crystal & space group & case & functional & remark & result \\
\hline
Ge$_{2}$SnSiC$_{6}$ & Cm & - & MS2 & doubtful: it includes the strain energy of another functional's geometry & enthalpy of formation 0.81 eV per atom \\
WCo$_{6}$Mn$_{6}$Ge$_{5}$ & Cm & closely spaced dopants & HISS & doubtful: it includes the strain energy of another functional's geometry & binding energy E$_{b}$ of the defect pair (negative for attraction) -1.351 eV \\
Al$_{3}$Sc$_{3}$N$_{2}$O$_{6}$ & C2/m & neutral scandium vacancy defect (6-fold site), 28-site supercell & DFT (PBEsol) & doubtful: the moment doesn't fit the electron count, so bands are partly filled on this k-mesh & net spin magnetization integrated over the cell 2.875 μB; largest atomic spin magnetic moment 0.627 μB \\
ZnNaP & P6$_{3}$/mmc & neutral krypton interstitial, 24-atom host supercell, chemical potentials taken from the elemental phases & MACE-MPA-0 (machine-learned potential) & - & defect formation energy 1.30 eV \\
Ti3C2O & C2/m & - & r2SCAN+D3(BJ)-ATM & - & density of states within about 0.4 eV of the Fermi energy 0.330 states/eV per atom \\
Al$_{5}$NiTi & R3m & tantalum-for-titanium substitution, site fraction 1/4 & DFT (PBEsol) & - & density of states within about 0.4 eV of the Fermi energy 0.513 states/eV per atom \\
AlAuClBr$_{3}$ & - & iodine-for-bromine substitution (site 2 of 3) in a sheet, site fraction 1/18 & DFT-LDA & doubtful & EA 3.85 eV \\
TlLi$_{2}$AsS$_{4}$ & I$\bar{4}$2m & (100) surface plane, film 6.6 angstroms in thickness & HSE06 hybrid DFT & - & calculated smallest valence-to-conduction band gap at the same k-point 3.070 eV \\
Ni$_{3}$La$_{2}$Si$_{2}$ & C2/m & (001) surface plane, film 5.9 angstroms in thickness & DFT (PBEsol) & - & work function Φ 3.75 eV \\
Pt$_{14}$MoNb & P4/mmm & neutral nitrogen interstitial, 32-atom host supercell, chemical potentials taken from the elemental phases & r2SCAN+SOC & doubtful: it includes the strain energy of another functional's geometry & defect formation energy 2.32 eV \\
Cd$_{5}$Au$_{3}$ & C2/c & - & r2SCAN meta-GGA & - & lattice parameter along the a axis 12.03 Å; unit-cell edge length b 10.77 Å; lattice parameter c 5.467 Å \\
TaSr$_{2}$O$_{4}$ & I4/mmm & (100) surface plane, film 10.0 angstroms in thickness & LDA (VWN) & - & density of states within about 0.2 eV of the Fermi energy 0.370 states/eV per atom \\
Bi$_{3}$Sn$_{3}$Cu$_{5}$Au & P3m1 & iron-for-copper substitution (site 1 of 5), site fraction 1/15 & r2SCAN meta-GGA & - & lattice parameter along the a axis 4.300 Å; lattice parameter c 15.56 Å; mean distance between the dopant and its 8 nearest neighbours 2.717 Å; change in average atomic volume 0.120 % \\
CuZr$_{2}$Hf & P4/mmm & - & HSE06 hybrid DFT & - & density of states within about 0.4 eV of the Fermi energy 0.676 states/eV per atom \\
Ga$_{2}$In$_{2}$BAs$_{5}$ & R3m & silicon-for-arsenic substitution (next to 1 Ga and 3 In), with 20% silicon & r2SCAN meta-GGA & - & density of states within about 0.4 eV of the Fermi energy 0.152 states/eV per atom \\
W$_{2}$TaB$_{4}$ & Immm & (010) surface plane, film 8.0 angstroms in thickness & DFT (PBEsol) & - & density of states within about 0.2 eV of the Fermi energy 0.470 states/eV per atom \\
Sn$_{2}$Hf$_{2}$S$_{5}$Se$_{3}$ & Pm & neutral selenium vacancy defect (site 1 of 3), 24-site supercell & HSE06+D3(BJ) & - & calculated largest energy gap near the Fermi level 1.142 eV; calculated energy of the lowest unoccupied state relative to the highest occupied state 1.142 eV \\
CoZrC & P$\bar{6}$2m & (10$\bar{1}$0) surface plane, film 5.1 angstroms in thickness & HSE12s & - & calculated VBM–CBM gap 0.00 eV \\
Zn$_{3}$Ba$_{4}$ & R$\bar{3}$m & neutral zinc vacancy defect (8-fold site), 28-site supercell & r2SCAN meta-GGA & - & density of states within about 0.4 eV of the Fermi energy 1.076 states/eV per atom \\
Sc3AgIn2 & P4/mmm & - & HISS & - & calculated VBM–CBM gap 0.00 eV \\
Zn$_{2}$Zr$_{3}$Hf$_{3}$O$_{2}$ & Cm & - & vdW-DF3-opt2 & - & average volume per atom 16.3 Å3/atom \\
skutterudite EuFe4P12 & - & Co_Fe defect, 1 in 8 & OFR2 & - & density of states within about 0.4 eV of the Fermi energy 0.488 states/eV per atom; spin polarisation near the Fermi level 47.31 %; net spin magnetization integrated over the cell 11.66 μB; largest atomic spin magnetic moment 6.176 μB \\
SnGe$_{4}$ & Imma & gallium-for-tin substitution, site fraction 1/6 & r2SCAN+SOC & - & density of states within about 0.4 eV of the Fermi energy 0.117 states/eV per atom \\
Ti4CoAl3 & Cm & (010) surface, 6.0 Å film & DFT (PBEsol) & - & density of states within about 0.2 eV of the Fermi energy 1.075 states/eV per atom \\
WMoCo$_{10}$Si$_{8}$ & I4/mmm & - & BEEF-vdW & - & magnetic moment per atom 0.26 μ_B/atom \\
Hg$_{3}$Cd$_{2}$Te$_{5}$ & Imm2 & - & DFT (PBEsol) & - & shear modulus (VRH average) 14.01 GPa; polycrystalline Young's modulus (Hill) 37.80 GPa; Poisson's ratio ν$_{H}$ in the Hill approximation 0.349; isotropic aggregate V$_{P}$ 2.920 km/s; transverse sound velocity v$_{t}$ of the polycrystalline aggregate 1.407 km/s; elastic Debye temperature θ$_{D}$ 144.9 K \\
BeCd$_{5}$S$_{3}$Te$_{3}$ & Cm & - & DFT (PBEsol) & - & absorption edge at α = 10 μm⁻¹ 2.484 eV; R at 589 nm 26.99 %; n at 589 nm 3.138; extinction coefficient k at 589 nm 0.265; n at 193 nm 1.677; extinction coefficient k at 193 nm 2.184 \\
CoNiPt2 & P-1 & - & SevenNet-l3i5 (machine-learned potential) & - & shear modulus (VRH average) 70.45 GPa; polycrystalline Young's modulus (Hill) 192.0 GPa; highest Γ-point phonon frequency of the simulation cell 263.8 1/cm; Poisson's ratio ν$_{H}$ in the Hill approximation 0.363; isotropic aggregate V$_{P}$ 4.561 km/s; transverse sound velocity v$_{t}$ of the polycrystalline aggregate 2.118 km/s \\
Au$_{3}$Pd$_{4}$Ti & C2/m & copper-for-gold substitution (next to 4 Au and 8 Pd), site fraction 1/12 & MACE-MPA-0 (machine-learned potential) & - & ΔE$_{sub}$ 0.07 eV \\
IrCa$_{4}$O$_{6}$ & R$\bar{3}$c & silver-for-iridium substitution, site fraction 1/4 & r2SCAN meta-GGA & - & ΔE$_{sub}$ 2.95 eV \\
CuV$_{3}$ & Cmmm & (010) surface plane, film 5.8 angstroms in thickness & HSE06 hybrid DFT & - & work function Φ 4.48 eV \\
Cd$_{3}$S$_{2}$Te & Imm2 & (010) surface plane, film 19.3 angstroms in thickness & r2SCAN meta-GGA & - & specific surface energy 0.46 J m-2 \\